[DFT (r2SCAN)] orthorhombic PdPtSi (space group Amm2), +3% [100] uniaxial strain, lateral dimensions fixed: mean distance to the nearest neighbour = 2.445 Å, shortest distance from Pt to its first shell of neighbours = 2.393 Å, longest distance from Pt to its first shell of neighbours = 2.970 Å
[hybrid DFT (HSE06)] triclinic CdHgSe2Te2Zn2 (space group P1), lattice fixed to that of MgHgZn2Te2Se2: mean distance to the nearest neighbour = 2.562 Å, mean distance from the Cd site to its 4 nearest neighbours = 2.730 Å
[DFT-PBEsol] monoclinic Pt3SSe3Te2 (space group Cm), ε_biax = +2% in the (001) plane, all other strains zero: mean distance to the nearest neighbour = 2.535 Å, shortest distance from S to its first shell of neighbours = 2.396 Å, longest distance from S to its first shell of neighbours = 2.459 Å
[DFT (r2SCAN)] orthorhombic CGe3Si2Sn2 (space group Cmm2), [001], [010] shear strain component = +4.5%: mean distance to the nearest neighbour = 2.228 Å, shortest distance from Sn to its first shell of neighbours = 2.289 Å, longest distance from Sn to its first shell of neighbours = 2.604 Å
[HSE06+D3] triclinic C4H12I6O4Ta2 (space group P-1), lattice fixed to that of C4H12Br6O4Ta2: mean distance to the nearest neighbour = 1.535 Å, mean distance from the I site to its first shell of neighbours = 2.730 Å
[DFT-PBEsol] tetragonal CoNiPt4 (space group P4/nmm), [110], [001] shear strain component = +3%: mean distance to the nearest neighbour = 2.563 Å, shortest distance from Pt to its first shell of neighbours = 2.555 Å, longest distance from Pt to its first shell of neighbours = 2.894 Å
[DFT (r2SCAN)] FeTlO3 (space group R-3), +2.25% shear strain between [1-100] and [11-20]: mean distance to the nearest neighbour = 1.953 Å, shortest distance from Fe to its first shell of neighbours = 1.839 Å, longest distance from Fe to its first shell of neighbours = 1.852 Å
[DFT (r2SCAN)] 4H-germanium (space group P6_3/mmc), [11-20], [1-100] shear strain component = +4.5%: mean distance to the nearest neighbour = 2.437 Å, shortest distance from Ge to its first shell of neighbours = 2.437 Å, longest distance from Ge to its first shell of neighbours = 2.474 Å
[hybrid DFT (HSE06)] 3R-copper indium oxide, [1-100], [11-20] shear strain component = +3%: mean distance to the nearest neighbour = 1.920 Å, shortest distance from Cu to its first shell of neighbours = 1.838 Å, longest distance from Cu to its first shell of neighbours = 1.838 Å
[r2SCAN+D3(BJ)] orthorhombic Ga2NP (space group Pmma): mean distance to the nearest neighbour = 1.978 Å, lattice constant b = 3.581 Å, lattice constant c = 6.366 Å, mean distance from the Ga site to its first shell of neighbours = 1.936 Å
[DFT (r2SCAN)] monoclinic Os3P6Sb2W (space group Cm), lattice fixed to that of WMo3P6Sb2: mean distance to the nearest neighbour = 2.384 Å, mean distance from the Os site to its 7 nearest neighbours = 2.552 Å
[DFT-PBEsol] tetragonal AlCo2Fe (space group P4/mmm), lattice fixed to that of FeCo2Sn: mean distance to the nearest neighbour = 2.561 Å, mean distance from the Al site to its 14 nearest neighbours = 2.730 Å